Relaxed structures from a DFT study of these cases:
- interstitial F in Ta4N3 (I4/mmm)
- a neutral N vacancy in Ta4N3 (I4/mmm); the lowest of the inequivalent N sites
- F trapped at a vacancy of N in Ta4N3 (I4/mmm); the lowest of the inequivalent N sites
- F migration by the interstitial mechanism in Ta4N3 (I4/mmm); on the way F takes a site of N and pushes that atom out

They can include metastable forms, forms that only their symmetry keeps from distorting, and reference structures, such as a clean host or a free molecule. Many lattices were held, and may come from another functional. Learned potentials proposed many of the starting structures, and made any amorphous part.

A supercell (1 F, 48 N and 64 Ta atoms), relaxed in r2SCAN:
113
Lattice="0 -8.7738 -8.5935 0 -8.7738 8.5935 -8.7738 0 -8.5935" pbc="T T T"
N -8.762 -8.775 -17.123
N -6.588 -8.773 -15.038
Ta -8.766 -8.774 -14.873
N -6.581 -10.958 -12.891
Ta -8.759 -10.95 -12.891
Ta -6.568 -8.772 -12.891
Ta -8.761 -6.6 -12.891
N -6.575 -6.587 -12.891
Ta -8.764 -13.153 -10.901
Ta -8.767 -8.774 -10.91
Ta -8.763 -4.38 -10.903
Ta -4.415 -8.775 -10.775
N -8.767 -10.97 -10.728
N -4.403 -10.986 -10.734
N -6.589 -8.772 -10.743
N -8.767 -6.573 -10.727
N -4.402 -6.563 -10.734
N -6.567 -4.398 -10.738
Ta -6.583 -10.961 -10.584
Ta -6.584 -6.585 -10.586
N -8.762 -8.774 -8.662
N -8.768 -13.16 -8.596
Ta -6.589 -13.161 -8.595
Ta -4.379 -10.99 -8.584
Ta -6.552 -8.777 -8.59
Ta -2.214 -8.775 -8.594
Ta -4.379 -6.56 -8.585
N -8.768 -4.386 -8.593
Ta -6.589 -4.389 -8.594
N -4.385 -4.388 -8.594
N -4.373 -8.774 -8.529
Ta -6.585 -15.359 -6.603
Ta -6.586 -10.976 -6.606
Ta -2.185 -10.976 -6.589
Ta -6.583 -6.579 -6.607
Ta -2.183 -6.57 -6.59
Ta -6.583 -2.188 -6.603
N -8.767 -15.347 -6.462
N -4.402 -15.336 -6.454
N -2.169 -8.773 -6.451
Ta -8.676 -8.742 -6.48
N -8.768 -2.196 -6.461
N -4.403 -2.212 -6.454
N -6.566 -13.173 -6.45
N -4.389 -10.955 -6.438
N -6.502 -8.779 -6.432
N -4.386 -6.591 -6.439
N -6.567 -4.379 -6.449
Ta -8.763 -13.155 -6.285
Ta -4.367 -13.14 -6.32
Ta -4.338 -8.773 -6.288
Ta -8.763 -4.379 -6.288
Ta -4.367 -4.405 -6.316
Ta -4.41 -15.308 -4.297
Ta -6.561 -13.174 -4.297
Ta -2.2 -13.176 -4.297
Ta -8.696 -11.113 -4.297
N -6.548 -10.97 -4.299
Ta -4.362 -10.989 -4.297
N -2.176 -10.974 -4.298
Ta -6.504 -8.767 -4.296
Ta -2.172 -8.774 -4.298
N -6.545 -6.573 -4.299
Ta -4.359 -6.567 -4.297
N -2.172 -6.576 -4.298
Ta -8.687 -6.46 -4.297
Ta -6.569 -4.372 -4.297
Ta -2.19 -4.371 -4.298
Ta -4.422 -2.241 -4.297
Ta -4.367 -13.141 -2.275
Ta -4.338 -8.773 -2.308
Ta -4.367 -4.404 -2.279
N -2.176 -13.18 -2.15
N -4.389 -10.955 -2.156
N -6.501 -8.779 -2.161
N -4.386 -6.591 -2.155
N -2.17 -8.773 -2.144
Ta -8.672 -8.742 -2.12
N -6.567 -4.379 -2.145
N -2.176 -4.373 -2.148
Ta -2.2 -15.389 -2.001
Ta -6.587 -10.976 -1.992
Ta -2.184 -10.976 -2.006
Ta -6.584 -6.579 -1.991
Ta -2.183 -6.57 -2.006
Ta -2.202 -2.169 -1.995
N -4.373 -8.775 -0.066
Ta -0.006 -15.368 -0.023
Ta -2.178 -13.16 -0.002
Ta -4.376 -10.99 -0.01
Ta -0.006 -10.956 0.02
Ta -6.552 -8.776 -0.004
Ta -2.215 -8.775 -0.001
Ta -4.378 -6.56 -0.01
Ta -0.006 -6.594 0.022
N -4.384 -4.388 -0.002
Ta -2.178 -4.387 0.001
Ta -0.005 -2.182 -0.022
Ta -2.201 -10.943 1.993
Ta -2.2 -6.616 1.999
N -2.176 -13.147 2.147
N -2.176 -4.406 2.149
N -0.014 -10.939 2.182
Ta -4.414 -8.775 2.18
N -2.142 -8.779 2.197
N -0.012 -6.564 2.182
N -2.196 -10.948 4.296
F -0.671 -8.889 4.291
Ta -2.694 -8.782 4.297
N -2.168 -6.625 4.296
N -0.015 -10.939 6.411
N -2.142 -8.779 6.397
N -0.013 -6.564 6.411

A supercell (1 F, 48 N and 64 Ta atoms), relaxed in r2SCAN:
113
Lattice="0 -8.7738 -8.5935 0 -8.7738 8.5935 -8.7738 0 -8.5935" pbc="T T T"
Ta -8.76 -10.956 -12.897
Ta -6.577 -8.774 -12.897
Ta -8.772 -6.584 -12.883
Ta -8.767 -13.177 -10.883
Ta -8.77 -8.768 -10.874
Ta -4.354 -8.766 -10.884
Ta -8.741 -4.375 -10.906
N -8.769 -10.979 -10.777
N -6.556 -8.763 -10.778
N -8.768 -6.569 -10.732
Ta -6.57 -10.965 -10.617
Ta -6.571 -6.556 -10.587
Ta -8.759 -10.965 -8.654
Ta -6.569 -8.774 -8.656
Ta -8.773 -15.338 -8.585
N -8.763 -13.15 -8.579
Ta -6.571 -13.167 -8.643
N -4.388 -13.147 -8.574
Ta -4.37 -10.963 -8.641
N -8.766 -8.768 -8.623
N -4.384 -8.772 -8.579
Ta -2.197 -8.763 -8.586
Ta -4.364 -6.574 -8.594
Ta -6.574 -4.441 -8.561
N -0.016 -8.748 -8.48
Ta -6.573 -15.345 -6.583
Ta -2.189 -10.963 -6.582
Ta -6.595 -10.939 -6.582
Ta -2.19 -6.571 -6.576
Ta -6.583 -6.547 -6.615
Ta -6.572 -2.19 -6.623
N -4.383 -15.341 -6.451
N -6.563 -13.148 -6.509
N -4.387 -10.972 -6.508
N -6.507 -8.719 -6.519
N -8.771 -15.337 -6.443
N -2.193 -13.153 -6.45
Ta -8.633 -8.898 -6.364
N -2.196 -8.764 -6.442
N -8.772 -6.667 -6.436
N -4.387 -6.602 -6.45
N -6.564 -4.359 -6.438
N -8.764 -2.204 -6.434
N -4.404 -2.195 -6.439
Ta -8.73 -13.159 -6.267
Ta -4.394 -13.14 -6.265
Ta -4.373 -8.805 -6.267
Ta -0.004 -8.756 -6.281
Ta -8.765 -4.415 -6.293
Ta -4.363 -4.396 -6.297
Ta -6.495 -8.735 -4.351
Ta -4.357 -15.368 -4.298
N -6.564 -15.346 -4.295
Ta -6.576 -13.229 -4.324
Ta -2.167 -13.178 -4.298
Ta -4.303 -10.96 -4.324
N -2.187 -10.97 -4.295
Ta -2.176 -8.762 -4.289
N -6.583 -6.608 -4.299
Ta -4.376 -6.586 -4.302
N -2.186 -6.576 -4.288
Ta -8.772 -6.427 -4.303
Ta -6.582 -4.396 -4.306
Ta -2.171 -4.385 -4.302
N -6.564 -2.196 -4.311
Ta -4.365 -2.177 -4.306
F -6.607 -10.927 -3.642
Ta -4.394 -13.14 -2.31
Ta -4.384 -8.792 -2.313
Ta -4.362 -4.394 -2.273
N -6.567 -13.103 -2.159
N -8.744 -10.979 -2.176
N -4.427 -10.967 -2.159
N -6.542 -8.797 -2.181
N -8.771 -6.614 -2.162
N -4.392 -6.59 -2.154
N -6.565 -4.383 -2.184
N -2.167 -4.37 -2.153
N -4.382 -2.193 -2.183
N -4.384 -15.344 -2.147
N -2.189 -13.154 -2.147
Ta -8.695 -8.818 -2.125
N -2.193 -8.766 -2.138
Ta -2.186 -15.354 -1.979
Ta -2.2 -10.962 -1.992
Ta -6.586 -6.585 -1.96
Ta -2.192 -6.567 -2.006
Ta -2.184 -2.179 -1.963
Ta -6.588 -10.946 -1.581
N -4.37 -13.165 0.009
Ta -2.187 -13.171 -0.002
Ta -4.319 -10.96 0.032
N -4.367 -8.752 0.009
Ta -2.189 -8.758 0.002
Ta -6.573 -8.705 0.047
Ta -4.373 -6.567 -0.006
Ta 0 -6.571 0.001
Ta -2.195 -4.39 -0.005
N -0.009 -4.393 0.008
Ta -0.056 -2.189 0.047
Ta -2.215 -10.952 1.977
Ta -2.188 -6.575 1.994
N -2.158 -13.148 2.144
N -0.043 -11.024 2.076
N -6.556 -8.772 2.159
N -2.093 -8.764 2.159
Ta -4.344 -8.769 2.301
Ta -0.027 -11.044 4.246
N -2.153 -10.951 4.292
Ta -2.335 -8.763 4.293
N -0.024 -8.739 4.344
N -2.167 -6.593 4.307
N -2.135 -8.77 6.433

A supercell (1 F, 48 N and 64 Ta atoms), relaxed in r2SCAN:
113
Lattice="0 -8.7738 -8.5935 0 -8.7738 8.5935 -8.7738 0 -8.5935" pbc="T T T"
N -6.606 -8.775 -15.049
Ta -6.606 -8.775 -12.881
N -6.583 -6.58 -12.887
Ta -8.772 -8.775 -10.865
Ta -4.406 -8.775 -10.878
N -6.584 -13.159 -10.745
N -4.404 -10.967 -10.743
N -6.58 -8.775 -10.743
N -2.198 -8.775 -10.711
N -4.404 -6.585 -10.743
N -6.584 -4.391 -10.745
Ta -6.594 -10.969 -10.581
Ta -6.594 -6.582 -10.581
Ta -6.598 -13.158 -8.595
N -4.405 -13.159 -8.599
Ta -4.387 -10.977 -8.59
Ta -6.559 -8.776 -8.607
N -4.382 -8.775 -8.586
Ta -2.196 -8.775 -8.587
Ta -4.386 -6.573 -8.59
Ta -6.598 -4.393 -8.595
N -4.405 -4.391 -8.599
N -0.016 -8.775 -8.524
Ta -6.597 -15.367 -6.6
Ta -6.599 -10.981 -6.619
Ta -2.19 -10.973 -6.602
Ta -6.599 -6.57 -6.619
Ta -2.19 -6.577 -6.601
Ta -6.598 -2.184 -6.6
N -4.443 -15.339 -6.442
N -6.575 -13.18 -6.442
N -2.192 -13.157 -6.438
N -4.4 -10.973 -6.438
Ta -8.384 -8.776 -6.428
N -6.338 -8.775 -6.429
N -2.151 -8.775 -6.44
N -4.4 -6.578 -6.438
N -6.575 -4.371 -6.442
N -2.192 -4.394 -6.438
N -4.443 -2.212 -6.442
Ta -4.375 -13.164 -6.301
Ta -4.293 -8.775 -6.287
Ta -0.019 -8.775 -6.278
Ta -4.375 -4.387 -6.301
Ta -4.39 -15.394 -4.302
Ta -6.595 -13.156 -4.296
Ta -2.181 -13.187 -4.286
Ta -8.772 -11.084 -4.312
N -6.581 -10.961 -4.294
Ta -4.38 -10.976 -4.294
N -2.188 -10.979 -4.292
Ta 0 -10.966 -4.294
Ta -6.481 -8.775 -4.286
Ta -2.172 -8.775 -4.289
N -6.581 -6.59 -4.294
Ta -4.381 -6.574 -4.294
N -2.188 -6.572 -4.292
Ta 0 -6.585 -4.294
Ta -8.772 -6.467 -4.312
Ta -6.595 -4.395 -4.296
Ta -2.181 -4.365 -4.286
N -6.583 -2.198 -4.294
Ta -4.39 -2.157 -4.302
Ta -4.389 -13.169 -2.3
Ta -0.001 -13.17 -2.297
Ta -4.377 -8.775 -2.311
Ta -4.389 -4.382 -2.3
Ta -0.001 -4.381 -2.297
Ta -8.75 -8.777 -2.171
N -6.57 -8.775 -2.169
N -2.195 -13.16 -2.145
N -4.409 -10.972 -2.148
N -0.017 -10.979 -2.146
N -2.194 -8.775 -2.143
N -4.409 -6.579 -2.148
N -0.017 -6.573 -2.147
N -2.195 -4.39 -2.145
Ta -2.205 -15.345 -1.992
Ta -6.6 -10.973 -1.972
Ta -2.218 -10.981 -1.995
Ta -6.599 -6.577 -1.972
Ta -2.217 -6.57 -1.994
Ta -2.205 -2.205 -1.992
N -4.448 -8.775 -0.052
Ta 0.001 -15.351 -0.001
Ta -2.209 -13.159 -0.007
N -0.015 -13.161 -0.002
Ta -4.4 -10.979 -0.003
Ta -0.037 -10.96 0.002
Ta -6.588 -8.775 -0.007
Ta -2.267 -8.776 -0.048
N -0.063 -8.775 -0.016
Ta -4.4 -6.571 -0.003
Ta -0.036 -6.59 0.002
Ta -2.209 -4.392 -0.007
N -0.015 -4.39 -0.002
Ta 0.001 -2.2 -0.001
Ta -2.265 -11.048 1.951
Ta -2.264 -6.503 1.951
N -0.002 -15.324 2.143
N -0.002 -2.226 2.143
N -0.07 -10.894 2.151
Ta -4.477 -8.775 2.249
N -0.07 -6.657 2.151
Ta -0.001 -13.119 2.3
F -1.7 -8.774 2.279
Ta -0.001 -4.431 2.3
N -2.183 -10.942 4.291
N -0.004 -8.776 4.27
N -2.182 -6.609 4.29
Ta -2.356 -8.776 4.416
N -0.015 -10.96 6.424
N -0.014 -6.593 6.424

A supercell (1 F, 47 N and 64 Ta atoms), relaxed in r2SCAN:
112
Lattice="0 -8.7738 -8.5935 0 -8.7738 8.5935 -8.7738 0 -8.5935" pbc="T T T"
F -8.766 -8.771 -16.55
N -8.764 -10.927 -15.052
N -6.612 -8.773 -15.052
N -8.764 -6.623 -15.052
Ta -8.764 -8.775 -14.486
Ta -8.765 -11.031 -12.86
Ta -6.507 -8.775 -12.86
Ta -8.765 -6.517 -12.86
Ta -8.765 -13.166 -10.891
Ta -8.765 -8.775 -10.932
Ta -4.374 -8.775 -10.89
Ta -8.765 -4.384 -10.891
N -8.764 -10.965 -10.739
N -6.575 -8.773 -10.739
N -8.764 -6.585 -10.739
Ta -6.564 -10.973 -10.585
Ta -6.564 -6.573 -10.586
Ta -8.764 -15.289 -8.621
N -8.765 -13.17 -8.595
Ta -6.56 -13.158 -8.597
Ta -8.764 -10.966 -8.607
Ta -4.381 -10.977 -8.598
N -8.765 -8.772 -8.614
Ta -6.571 -8.774 -8.607
N -4.366 -8.772 -8.595
Ta -2.248 -8.776 -8.623
Ta -8.764 -6.579 -8.607
Ta -4.381 -6.568 -8.598
N -8.764 -4.375 -8.595
Ta -6.56 -4.392 -8.598
Ta -8.764 -2.257 -8.622
Ta -6.587 -15.37 -6.605
Ta -6.566 -10.972 -6.59
Ta -2.168 -10.951 -6.606
Ta -6.566 -6.575 -6.59
Ta -2.168 -6.595 -6.605
Ta -6.587 -2.177 -6.605
N -8.764 -10.974 -6.487
N -6.566 -8.773 -6.487
N -2.141 -8.773 -6.459
N -8.764 -6.576 -6.487
N -6.573 -13.167 -6.445
N -4.37 -10.967 -6.445
N -4.37 -6.583 -6.445
N -6.573 -4.379 -6.445
Ta -8.765 -13.176 -6.287
Ta -4.378 -13.162 -6.303
Ta -8.765 -8.775 -6.319
Ta -4.363 -8.775 -6.287
Ta -8.765 -4.374 -6.287
Ta -4.378 -4.388 -6.304
Ta -8.765 -10.971 -4.355
Ta -6.568 -8.775 -4.355
Ta -8.765 -6.577 -4.355
N -6.558 -15.342 -4.281
Ta -4.373 -15.343 -4.299
Ta -6.561 -13.158 -4.299
Ta -2.195 -13.168 -4.299
N -6.577 -10.963 -4.287
Ta -4.383 -10.978 -4.299
N -2.198 -10.983 -4.282
Ta -2.248 -8.775 -4.267
N -6.577 -6.588 -4.287
Ta -4.383 -6.57 -4.299
N -2.198 -6.568 -4.281
Ta -6.561 -4.393 -4.299
Ta -2.195 -4.383 -4.299
N -6.558 -2.209 -4.281
Ta -4.373 -2.204 -4.299
Ta -4.378 -13.162 -2.29
Ta -8.764 -8.776 -2.287
Ta -4.381 -8.775 -2.298
Ta -4.378 -4.388 -2.29
N -4.359 -15.352 -2.154
N -2.188 -13.178 -2.154
N -6.568 -13.142 -2.154
N -8.764 -10.972 -2.221
N -4.395 -10.972 -2.154
N -6.567 -8.773 -2.221
N -8.764 -6.578 -2.22
N -4.395 -6.578 -2.154
N -6.568 -4.404 -2.154
N -2.188 -4.369 -2.154
N -4.359 -2.198 -2.154
N -2.182 -8.773 -2.146
Ta -2.154 -15.383 -1.963
Ta -2.19 -10.973 -1.992
Ta -6.6 -10.938 -1.962
Ta -6.6 -6.609 -1.961
Ta -2.19 -6.574 -1.992
Ta -2.155 -2.164 -1.962
N -4.377 -13.159 0.002
Ta -2.195 -13.157 -0.004
Ta -4.373 -10.978 -0.004
Ta -6.507 -8.775 -0.029
N -4.389 -8.772 -0.002
Ta -2.184 -8.774 -0.014
Ta -4.373 -6.568 -0.004
N -4.378 -4.385 0.002
Ta -2.195 -4.393 -0.004
Ta -2.189 -10.971 2.003
Ta -2.189 -6.575 2.003
N -2.183 -13.167 2.148
N -4.384 -10.967 2.149
N -2.19 -8.773 2.107
N -4.384 -6.583 2.149
N -2.183 -4.379 2.149
Ta -4.392 -8.775 2.307
Ta -2.188 -8.775 4.239
N -2.179 -10.963 4.306
N -2.179 -6.588 4.305
N -2.188 -8.773 6.373

A supercell (1 F, 47 N and 64 Ta atoms), relaxed in r2SCAN:
112
Lattice="0 -8.7738 -8.5935 0 -8.7738 8.5935 -8.7738 0 -8.5935" pbc="T T T"
N -6.586 -8.774 -15.035
N -6.585 -10.967 -12.888
Ta -6.58 -8.778 -12.889
N -6.589 -6.59 -12.898
Ta -4.366 -8.772 -10.908
N -4.465 -10.967 -10.739
N -6.571 -8.754 -10.745
N -4.399 -6.58 -10.745
N -6.626 -4.353 -10.745
Ta -6.616 -10.968 -10.585
Ta -6.59 -6.549 -10.581
Ta -6.595 -13.172 -8.601
N -4.407 -13.164 -8.591
Ta -4.41 -10.968 -8.577
Ta -6.595 -8.762 -8.601
N -4.407 -8.772 -8.59
Ta -2.208 -8.804 -8.592
Ta -4.399 -6.581 -8.592
Ta -6.588 -4.358 -8.592
N -4.39 -4.39 -8.592
Ta -6.59 -15.359 -6.609
Ta -6.583 -10.968 -6.574
Ta -2.225 -10.968 -6.585
Ta -6.59 -6.576 -6.61
Ta -2.207 -6.585 -6.61
Ta -6.572 -2.194 -6.584
N -6.591 -13.167 -6.454
N -6.591 -8.768 -6.454
N -2.205 -4.393 -6.454
N -4.399 -15.354 -6.448
N -2.211 -13.162 -6.441
N -4.404 -10.967 -6.448
N -0.011 -10.967 -6.388
N -2.211 -8.773 -6.441
N -4.398 -6.58 -6.448
N -0.012 -6.585 -6.448
N -6.586 -4.388 -6.442
N -4.394 -2.193 -6.448
Ta -4.403 -13.163 -6.286
Ta -4.403 -8.772 -6.286
Ta -0.012 -8.765 -6.321
Ta -4.394 -4.389 -6.287
Ta -4.398 -15.354 -4.303
N -2.207 -15.346 -4.305
Ta -6.621 -13.165 -4.304
Ta -2.217 -13.157 -4.295
N -6.612 -10.967 -4.278
Ta -4.419 -10.968 -4.307
N -2.212 -10.968 -4.296
Ta -0.011 -10.968 -4.29
Ta -6.62 -8.77 -4.304
Ta -2.218 -8.778 -4.294
N -6.589 -6.571 -4.305
Ta -4.398 -6.581 -4.303
N -2.207 -6.589 -4.305
Ta -0.011 -6.591 -4.32
Ta -6.58 -4.383 -4.295
Ta -2.177 -4.39 -4.304
Ta -4.378 -2.194 -4.308
N -2.184 -2.194 -4.277
Ta -4.43 -13.162 -2.315
Ta -0.012 -13.137 -2.311
Ta -4.429 -8.772 -2.315
Ta -0.012 -8.798 -2.311
Ta -0.011 -4.565 -2.337
Ta -4.367 -4.389 -2.314
N -0.012 -15.289 -2.158
N -2.225 -13.182 -2.151
N -0.012 -10.967 -2.151
N -6.626 -8.809 -2.151
N -2.225 -8.754 -2.151
N -4.399 -6.581 -2.151
N -0.012 -6.646 -2.158
N -6.572 -4.408 -2.151
N -2.169 -4.352 -2.151
F -0.023 -2.196 -2.154
N -2.168 -0.036 -2.151
N -4.335 -10.967 -2.145
Ta -2.207 -15.387 -1.988
Ta -6.417 -10.968 -1.965
Ta -2.182 -10.968 -1.992
Ta -6.59 -6.613 -1.988
Ta -2.208 -6.549 -1.988
Ta -2.383 -2.194 -1.963
Ta -0.012 -15.374 0.005
Ta -2.202 -13.173 -0.007
N -0.011 -13.168 -0.007
Ta -4.387 -10.968 0.018
Ta -0.011 -10.968 -0.013
Ta -6.588 -8.803 0.002
N -4.39 -8.773 0.002
Ta -2.202 -8.763 -0.007
N -0.012 -8.768 -0.007
Ta -4.399 -6.581 0.001
Ta -0.011 -6.561 0.005
Ta -2.208 -4.357 0.002
N -0.012 -4.367 -0.024
N -0.011 -0.021 -0.024
Ta -0.012 -2.194 0.144
Ta -2.214 -10.968 2.019
Ta -2.207 -6.577 1.984
N -0.012 -10.967 2.085
N -2.205 -8.769 2.139
N -0.012 -6.576 2.145
Ta -0.011 -13.181 2.282
Ta -4.394 -8.772 2.307
Ta -0.011 -8.754 2.282
Ta -0.012 -4.396 2.272
Ta -0.011 -10.968 4.146
Ta -2.177 -8.771 4.289
Ta -0.011 -6.57 4.274
Ta -0.01 -8.596 6.257

A supercell (1 F, 47 N and 64 Ta atoms), relaxed in r2SCAN:
112
Lattice="0 -8.7738 -8.5935 0 -8.7738 8.5935 -8.7738 0 -8.5935" pbc="T T T"
Ta -8.766 -8.798 -14.873
Ta -6.593 -8.776 -12.91
Ta -8.76 -6.582 -12.89
N -6.579 -6.576 -12.88
Ta -4.425 -8.799 -10.881
N -8.746 -10.959 -10.769
N -6.617 -8.782 -10.754
N -8.772 -15.356 -10.732
N -6.606 -13.149 -10.746
N -8.763 -6.553 -10.739
N -4.376 -6.59 -10.74
Ta -6.55 -10.964 -10.607
Ta -6.568 -6.601 -10.615
Ta -8.664 -2.138 -8.859
Ta -2.132 -8.626 -8.655
N -8.753 -17.507 -8.578
Ta -8.761 -15.324 -8.592
Ta -6.584 -13.152 -8.585
N -8.772 -13.145 -8.577
Ta -4.641 -10.964 -8.607
N -8.768 -8.775 -8.574
Ta -6.58 -8.774 -8.589
N -4.342 -8.792 -8.584
Ta -8.747 -6.594 -8.597
Ta -4.405 -6.578 -8.596
Ta -6.594 -4.427 -8.604
N -4.398 -4.386 -8.58
Ta -6.586 -15.348 -6.561
Ta -6.572 -10.967 -6.58
Ta -6.562 -6.572 -6.57
Ta -2.188 -6.558 -6.581
Ta -6.633 -2.19 -6.585
N -8.773 -15.352 -6.451
N -4.297 -10.97 -6.494
N -2.196 -8.759 -6.524
N -4.376 -6.587 -6.453
N -6.576 -4.38 -6.463
N -4.399 -15.355 -6.443
N -6.587 -13.162 -6.432
N -8.766 -10.962 -6.389
N -6.594 -8.768 -6.438
N -8.764 -6.58 -6.445
N -2.182 -4.38 -6.427
N -4.42 -2.191 -6.431
Ta -8.771 -13.144 -6.261
Ta -4.388 -13.145 -6.266
Ta -2.089 -10.924 -6.261
Ta -4.395 -8.79 -6.275
Ta -4.371 -4.386 -6.286
Ta -4.4 -15.349 -4.29
N -2.191 -15.347 -4.259
Ta -2.191 -13.178 -4.294
Ta -6.575 -13.15 -4.275
N -6.551 -10.962 -4.317
Ta -4.386 -10.969 -4.295
Ta -0.004 -10.973 -4.335
Ta -6.572 -8.775 -4.287
Ta -2.198 -8.756 -4.327
Ta -8.757 -6.572 -4.294
N -6.576 -6.576 -4.295
Ta -4.395 -6.58 -4.303
N -2.189 -6.562 -4.32
Ta -6.588 -4.376 -4.315
Ta -2.207 -4.39 -4.283
N -6.576 -2.188 -4.303
Ta -4.388 -2.196 -4.284
Ta -8.748 -10.96 -4.185
N -2.2 -10.961 -4.13
Ta -4.351 -13.159 -2.276
Ta -0.009 -13.146 -2.291
Ta -8.745 -8.811 -2.283
Ta -4.339 -8.77 -2.28
Ta -0.02 -8.776 -2.285
Ta -4.408 -4.361 -2.3
N -2.214 -17.485 -2.169
N -4.395 -10.965 -2.155
N -2.178 -8.801 -2.168
N -6.523 -8.74 -2.157
N -4.392 -6.575 -2.156
Ta -0.005 -4.289 -2.244
Ta -1.992 -2.138 -2.182
N -6.543 -13.186 -2.142
N -2.179 -13.127 -2.146
Ta -2.185 -6.632 -2.061
N -2.222 -4.375 -2.114
N -4.26 -2.198 -2.117
Ta -2.186 -15.295 -2.002
Ta -6.625 -10.965 -2.045
Ta -6.585 -6.551 -2.022
Ta -2.185 -10.96 -1.939
Ta -2.19 -13.129 0.016
Ta -4.386 -10.964 0.003
Ta -0.011 -10.964 0.003
N -4.384 -8.78 0.014
Ta -2.186 -8.794 0.006
Ta -6.575 -8.745 -0.022
Ta -4.41 -6.605 -0.001
Ta -2.201 -4.773 -0.001
N -4.38 -4.395 0.008
N -0.038 -4.372 0.021
F -2.455 -2.68 0.102
N -0.012 -2.191 1.939
Ta -2.186 -10.965 1.99
N -6.562 -8.771 2.124
N -2.179 -8.786 2.15
Ta -2.2 -6.608 2.07
N -2.199 -4.356 2.107
Ta -4.363 -8.772 2.311
Ta -0.003 -8.782 2.331
Ta -0.01 -4.352 2.308
N -2.205 -10.96 4.237
Ta -2.205 -8.759 4.304
